cubic Al in No. 225, substitutional S (S_Al) in the off-centre configuration / RPBE + defect scattering theory / specific residual resistivity (dilute limit) 4.14 μΩ cm per at.%
Si, Os in an interstitial position, energetically preferred configuration in each charge state / r2SCAN / isotropic elastic dipole in charge state -1 with the Fermi level at the VBM (positive for lattice expansion) -1.0 eV
m-ZrO2 (001) slab in vacuum (P21/c, 8 cation layers), in-plane lattice constants optimized, areas taken before relaxation, unpassivated / HSE06 on r²SCAN+rVV10 geometries (remark: not checked against measurements) / specific surface energy (mean of both faces) 1.31 J m⁻² / E − E(bulk monoclinic P21/c) 275.2 meV per cation / abs(E_vac(top face) − E_vac(bottom face)) 0.00 eV
the reaction Ru(dmbd)(CO)3* + O* → Ru(CO)3* + CH3C(CH2)C(CH2)(CH3)O* on Ru(0001) precovered with 7.5 O per nm², 1.59 nm² cell, dmbd: 2,3-dimethylbutadiene / r²SCAN+rVV10//rev-vdW-DF2 (remark: the same calculation in rev-vdW-DF2 missed its lab check on clean surfaces' barriers; an adsorbed state may be short-lived; the barrier may be too high, as the path starts above the reactants' lowest state; only an estimate, as no saddle converged) / E_act vs. separately adsorbed reactants 2.68 eV
a Si dangling bond (backed by two N and one O) near the interface of Si4O5N2 on Si(001), 4.1 Å into the amorphous Si4O5N2 from interface 1, total charge 0, reaction: Si-Cl + H2O → Si-OH + HCl / HSE06 (remark: one path at one site in one model; an end point may not be fully relaxed; the path dips below its start; not checked against measurements) / E_IS − [E(neutral passivated site) + E(H2O, gas)] 0.02 eV
a parallel bilayer of MoSe2 midway between AbA BcB and AbA CaC stacking, under a vertical pressure of 1 GPa, sites lettered from the bottom, anions in capitals / HSE06-D3(BJ) on r²SCAN+rVV10 geometries (remark: not checked against measurements; sensitive to the layer spacing, which this method didn't relax) / total energy (enthalpy under pressure) referenced to AbA BcB stacking 36.95 meV per unit cell
H2PO4⁻-assisted hydrolysis of the Si–N bond in Si(NHSiH3)3-NH2 (a silicon nitride cluster model) in aqueous solution, 3 extra explicit H2O, [etchant] = 1 M, associative pathway / ωB97M-V/C-PCM//B3LYP-D4 (remark: this method missed its lab check; the change with temperature is unreliable; ωB97M-V's Si-N barriers are far below those from measured etch rates) / common logarithm of the transition-state theory (TST) rate per bond per second in 1 molar etchant at 80 °C 3.2 / common logarithm of the transition-state theory (TST) rate per bond per second in 1 molar etchant at 160 °C 2.9
clean Si(001)-2x1, one Sb in the nearest non-bonded like site of the top layer, reaction AsH3(g) → AsH2* + H* (dissociative adsorption) at the two atoms of one dimer (bare Si and bare Si), periodic surface cell, 2.36 nm² / transition-state theory on r²SCAN+rVV10 (remark: this method missed its lab check on barriers) / log k (base 10, s⁻¹) referenced to the adsorbed state, T = 1000 °C 10.8
monoclinic (P21/c) HfO2, clamped to the polar phase's (111) plane at 0% biaxial strain, in its own lowest orientation / HSE06 on r²SCAN+rVV10 geometries (remark: not checked against measurements; the monoclinic phase is strongly distorted) / top of the occupied states relative to that of the polar orthorhombic Pca2_1 film, anion-aligned -0.15 eV / conduction band edge relative to that of the polar Pca21 film, with levels aligned at the anions 0.01 eV
low-density amorphous InGaZnO4 (5.53 g/cm³), In atom (with a share of the trapped electrons; neighbours O at 2.08, 2.27 and 2.52 Å; nearest metal Ga at 2.68 Å; 3.38 Å from the defect) at an O vacancy holding one H (charge -1; as H on metal; the missing O was bonded to 2 In, 1 Ga and 1 Zn; nearest metals Zn at 1.9 Å, Ga at 2.0 Å, In at 2.6 Å, In at 2.8 Å and Ga at 3.2 Å) / LAK ΔSCF on r²SCAN geometries (remark: not checked against measurements; a learned potential made the glass; metals trap two of the electrons, and in HSE06 such forms are almost never as stable as charge +1; without the cell's charged background, about 0.2 eV higher per unit of positive charge) / In 3d core-level shift (CLS) from the mean In binding energy in the pristine film -0.32 eV
symmetric Σ19 [-111] (532) tilt boundary of BCC iron / r2SCAN (remark: not checked against measurements; r2SCAN probably overstates its magnetism; may depend on the cell's size) / W_sep referenced to bulk-cut surfaces after relaxation 4.18 J m⁻²
clean Mo(110), reaction butanal → C4H7O* + H* (by C-H scission), simulation cell cross-section 1.12 nm² / r²SCAN+rVV10 (remark: not checked against measurements) / reaction energy from the separated reactants to the adsorbed products -2.87 eV
amorphous SiO2 with 4.1 OH/nm², MoO2Cl2 adsorbed on a full inhibitor layer of benzotriazole (bound by benzotriazole + OH* → C6H4N3* + H2O; 2.1 per nm²), less one molecule per cell,, simulation cell cross-section 1.45 nm² / optB88-vdW//r²SCAN+rVV10 (remark: not checked against measurements; a better pose may have been missed; one patch of a glass that a learned potential made; the reference layer relaxed to a lower form; the slab has a lower form) / adsorption energy for molecular (undissociated) adsorption, negative if favorable -0.79 eV
a regular Si-O bond near the interface of amorphous HfO2 on amorphous SiO2, 1.3 Å into the amorphous SiO2 from interface 1, total charge 0, reaction: Si-O + HF → Si-F + H-O / HISS (remark: one path at one site in one model; an end point may not be fully relaxed; the path dips below its start; not checked against measurements) / E_FS − E_IS 1.19 eV
gas-phase dissociative ionization e⁻ + Cu(OiPr) → Cu + OiPr⁺ (rearranged) + 2 e⁻ / r²SCAN-D4//ωB97X-D3(BJ) (remark: not checked against measurements) / thermochemical threshold E_th(0 K) 8.33 eV
amorphous Ta2O5 with 4.7 OH/nm², reaction O-H* + TaCl5 → O-TaCl4* + HCl (first ligand exchange), periodic surface cell, 1.27 nm² / r²SCAN+rVV10 (remark: one patch of a glass that a learned potential made; other bonds change too) / length of the newly formed Ta-O bond in the product 1.77 Å
subsurface oxygen occupying an interstitial position in Si-terminated CoSi2(111), 2 O* per cell, areal density 4.0 nm⁻², weakest-binding one moved to its minimum-energy site in the first 2.58 Å under the surface, other O* staying adsorbed / RPBE on rescaled rev-vdW-DF2 geometries (remark: the same calculation in rev-vdW-DF2 missed its lab check on pure metals; the thin clean slab is slightly more stable with its upper planes slid) / energy relative to adsorbed O 1.59 eV
gaseous FeH2, name: iron dihydride / binary-encounter-Bethe (BEB) theory on Hartree-Fock orbitals with an ωB97M-V threshold (remark: not checked against measurements; Hartree-Fock's electronic state may differ from DFT's) / total ionization cross section at an incident electron energy of 12 eV 0.325 Å² / total ionization cross section at an incident electron energy of 15 eV 1.13 Å² / total ionization cross section at an incident electron energy of 20 eV 2.24 Å² / total ionization cross section at an incident electron energy of 30 eV 3.57 Å² / total ionization cross section at an incident electron energy of 50 eV 4.39 Å² / total ionization cross section at an incident electron energy of 70 eV 4.46 Å²
gaseous Ti(NCO)(OMe)3, name: (isocyanato)trimethoxotitanium / ωB97M-V//ωB97X-D3(BJ) / Ti 3d character of the added electron's orbital in the geometry-optimised anion 79 % / O 2p character of the added electron's orbital in the geometry-optimised anion 7 % / share of the attached electron's orbital in the relaxed anion not accounted for by the isolated atoms' occupied shells 8 % / r.m.s. radius of the attached electron's orbital in the geometry-optimised anion 1.3 Å
reaction HF* → F* + H* on Si/Ti-terminated C54-TiSi2(131) (axes a < b < c) / harmonic transition-state theory on rev-vdW-DF2 (remark: this method missed its lab check on barriers) / log10 k_fwd (s⁻¹) at 200 °C 13.0 / log10 k_fwd (s⁻¹) at 300 °C 13.0 / log10 k_fwd (s⁻¹) at 400 °C 13.0 / log10 of the reverse reaction rate per site in s⁻¹ at unit coverages and 300 °C 0.4 / log10 γ at 300 °C, γ = reaction probability per gas-surface collision 0.0
wurtzite ZnO in P63mc, N on O's site next to N on O's site, charge +2, C1 symmetry, local vibrational mode: the only one, mainly a stretch of N-N / r2SCAN (remark: the structure may be metastable in r2SCAN; the structure changed as it relaxed) / mode kinetic energy fraction on the second of the defect's two N atoms 0.50 / proportion of the vibrational mode's kinetic energy carried by one atom of the defect's nitrogen pair 0.50 / angle between the c axis and the displacement of the other of the two N atoms in the defect 53 degrees
ZrNi2Si2 in I4/mmm / r2SCAN (remark: not checked against measurements) / Zr s-orbital share of the PDOS at E_F 1 % / Zr d contribution to the projected density of states at the Fermi level 31 % / Si s-orbital share of the PDOS at E_F 2 % / Si-p fraction of the projected DOS at the Fermi energy 15 % / Si d contribution to the projected density of states at the Fermi level 1 % / Ni s-orbital share of the PDOS at E_F 1 %
Si2N2O with an amorphous structure, reaction Si-N + HBr → Si-Br + H-N of one molecule with one Si-N bond, at one 1.78 Å bond picked as typical, with the attacked Si bonded to 1 O and 3 N, and the leaving N to 3 Si at angles of 123° and 123° to the bond, in the product / r²SCAN+rVV10 (remark: a learned potential made the glass; the molecule splits at another bond first; the attacked bond doesn't fully break) / q_Bader(attacked Si) 3.01 e / QTAIM charge of the leaving N atom -1.94 e / QTAIM charge of the molecule's Br atom -0.68 e / net atomic charge of the transferred H from Bader analysis 0.42 e
amorphous In-Ga-Zn oxide (In:Ga:Zn = 1:1:4), In atom (bonded to 6 O at 2.07 to 2.33 Å), defect-free, quenched sample 4 / r²SCAN with semicore states (remark: such values missed their lab check, which had only other elements; a learned potential made the glass) / ¹¹⁵In NMR quadrupolar coupling parameter C_Q 100 MHz